[r²SCAN-D4//ωB97X-D3(BJ)] gas-phase dissociative electron attachment e⁻ + HfCp2H2 → HfCpH2 + Cp⁻ (remark: not checked against measurements): thermochemical threshold at 0 K = 3.03 eV